DFT results

Q: What does DFT (PBEsol) give for a neutral Sc-on-Ge antisite in ScFeGe (space group P4/nmm) (24-atom cell, from the pure elements)?
A: The formation energy is 2.8 eV.

Task: estimate the hybrid DFT (HSE06) result for a neutral Nb_Ti center in Ti3Nb2Ge3 (space group P6_3/mcm, No. 193) (32-atom supercell, referenced to the pure elements) (remark: doubtful: it includes the strain energy of another functional's geometry).
Answer: formation energy 0.4 eV

Q: What does DFT (PBEsol) give for a neutral N vacancy (next to 2 Hf and 4 Ti) in HfTi4MoN6 (space group C2/m) (36-atom cell, from the pure elements)?
A: The formation energy is 2.9 eV.

Q: What does r2SCAN+D4 give for a neutral V_In center (next to 3 N) in In3Ga3N4As2 (space group Cm, No. 8) (36-atom supercell, referenced to the pure elements)?
A: The formation energy is 3.5 eV.

Q: What does DFT (r2SCAN) give for a neutral Au vacancy (4-fold site) in La2Au3Zn4Ga (space group P-4m2) (30-atom cell, from the pure elements)?
A: The formation energy is 1.3 eV.

Task: estimate the r2SCAN+D3(BJ)-ATM result for a neutral V_P center (site 4 of 4) in In7GaP8 (space group Fmm2, No. 42) (32-atom supercell, referenced to the pure elements).
Answer: formation energy 2.9 eV

Q: What does DFT (r2SCAN) give for a neutral V_Al center (site 3 of 4) in GaAl4B3N8 (space group Cm, No. 8) (48-atom supercell, referenced to the pure elements)?
A: The formation energy is 8.6 eV.

Task: estimate the optB88-vdW result for a neutral In_Ga center in Hf4InGa (space group P4/mcc, No. 124) (24-atom supercell, referenced to the pure elements) (remark: doubtful: it includes the strain energy of another functional's geometry).
Answer: formation energy 1.3 eV

Q: What does DFT (PBEsol) give for a neutral Y vacancy (site 2 of 2) in Y2ScInN4 (space group C2/m) (32-atom cell, from the pure elements) (remark: doubtful: the cell isn't fully relaxed)?
A: The formation energy is 8.8 eV.

Q: What does DFT (PBEsol) give for a neutral Ag_i center in Rb2PdAgF6 (space group I4/mmm, No. 139) (30-atom supercell, referenced to the pure elements)?
A: The formation energy is 2.2 eV.

Task: estimate the DFT (LDA) result for a neutral V_Te center (site 2 of 6) in Ge3BiGaTe6 (space group Cm, No. 8) (33-atom supercell, referenced to the pure elements).
Answer: formation energy 1.2 eV

Q: What does PET-OMat-S (machine-learned potential) give for a neutral Au_Ru center in La5Ru2Au (space group Fmmm, No. 69) (32-atom supercell, referenced to the pure elements)?
A: The formation energy is -0.9 eV.

Q: What does DFT (LDA) give for a neutral Te_i center in Zn4SeTe3 (space group P-43m, No. 215) (32-atom supercell, referenced to the pure elements) (remark: doubtful: it includes the strain energy of another functional's geometry)?
A: The formation energy is 1.7 eV.

Q: What does MACE-MPA-0 (machine-learned potential) give for a neutral v_S center (site 3 of 6) in MoVS3Se (space group P3m1, No. 156) (36-atom supercell, referenced to the pure elements) (remark: doubtful: it includes the strain energy of another functional's geometry)?
A: The formation energy is 1.3 eV.

Q: What does DFT (PBEsol) give for a neutral Sb vacancy (site 1 of 3) in Sr2MgIr3Sb4 (space group P-4m2) (30-atom cell, from the pure elements)?
A: The formation energy is 2.6 eV.

Q: What does DFT (PBEsol) give for a neutral Ca_Sn center in K2CaSnO4 (space group P2/m, No. 10) (32-atom supercell, referenced to the pure elements)?
A: The formation energy is 1.2 eV.